Calculated properties

rev-vdW-DF2 gives CHCHCC* → C$_2$H$_2$* + C2* on Co/Si-terminated CoSi$_2$(110) a transition-state C–C bond length for the bond being broken of 2.14 Å, a rigid-slab imaginary frequency at the first-order saddle point, given as a positive number of 419 cm-1, a Bader charge on the adsorbate in the transition state (net) of -2.94 e and a ZPE correction to E$_a$,fwd of -0.07 eV.
rev-vdW-DF2 gives the reaction CHCHCHCHCHCCHCH* → CHCHCCHCH* + CHCHCH* on Al/Cu-terminated η2-CuAl(001) (axes b < c < a) (remark: the surface itself rearranges) a transition-state C–C bond length for the bond being broken of 1.96 Å, a rigid-slab imaginary frequency at the first-order saddle point, given as a positive number of 418 cm-1, a Bader charge on the adsorbate in the transition state (net) of -3.80 e and a ZPE correction to E$_a$,fwd of -0.07 eV.
rev-vdW-DF2 predicts that the reaction C2H2* → 2 CH* on Al-terminated Ni2Al3(10-11) has a transition-state C–C bond length for the bond being broken of 2.14 Å, a rigid-slab imaginary frequency at the first-order saddle point, given as a positive number of 372 cm-1, a Bader charge on the adsorbate in the transition state (net) of -3.12 e and a ZPE correction to E$_a$,fwd of -0.08 eV.
rev-vdW-DF2 predicts that the reaction CCHCHCC* → CHCC* + CHC* on Si-terminated Mo5Si3(110) has a transition-state C–C bond length for the bond being broken of 2.21 Å, a rigid-slab imaginary frequency at the first-order saddle point, given as a positive number of 307 cm-1, a Bader charge on the adsorbate in the transition state (net) of -2.79 e and a ZPE correction to E$_a$,fwd of -0.11 eV.